Simulation summary

GaInAl2O6 (space group P-3m1, #164), on the lattice of ScInAl2O6
functional: r²SCAN+rVV10
calculated lowest direct bandgap: 3.167 eV

KTlI2 (space group R3m, #160), +3% uniaxial strain along [11-20]
functional: DD-RSH-CAM
calculated lowest direct bandgap: 4.525 eV

CuAgB2S2Se2 (space group C2, #5), -0.8% biaxial strain in the (010) plane
functional: LDA+U
calculated lowest direct bandgap: 1.910 eV

PbZnTe2 (space group P3m1, #156)
functional: HSE06 hybrid DFT
calculated lowest direct bandgap: 0.753 eV

Li3SeO4F (space group P-43m, #215)
functional: B3PW91
calculated lowest direct bandgap: 6.919 eV

InGa5P6 (space group R3, #146)
functional: revM11
calculated lowest direct bandgap: 6.300 eV

CsRb2At3 (space group P-3m1, #164), +0.5% biaxial strain in the (0001) plane
functional: r2SCAN meta-GGA
calculated lowest direct bandgap: 3.586 eV

calcium carbide-III (space group C2/m, #12)
functional: HSE06 hybrid DFT
calculated lowest direct bandgap: 4.136 eV

Tl2ICl (space group Amm2, #38), +1% biaxial strain in the (001) plane, other dimensions held
functional: RS-DDH
calculated lowest direct bandgap: 2.656 eV

gallium arsenate (GaAsO4) (space group I-4, #82)
functional: TASK
calculated lowest direct bandgap: 5.907 eV

ZrPtGe (space group F-43m, #216), at 3 GPa
functional: GGA-PBEsol
calculated lowest direct bandgap: 1.890 eV

Al2PAs (space group R3m, #160), +0.75% biaxial strain in the (0001) plane
functional: RS-DDH
calculated lowest direct bandgap: 2.878 eV

KSbTe2 (space group R-3m, #166)
functional: GW (G₀W₀@r²SCAN)
calculated lowest direct bandgap: 1.746 eV

Ga3BN2P2 (space group P-4m2, #115)
functional: HSE06 hybrid DFT
calculated lowest direct bandgap: 1.083 eV

SrTiIrIn (space group F-43m, #216)
functional: HSE06 hybrid DFT
calculated lowest direct bandgap: 1.516 eV

B8 magnesium oxide
functional: DSH
calculated lowest direct bandgap: 8.013 eV
lab value: MgO (rock-salt, Fm-3m): band gap = 8.0 eV (approximate value)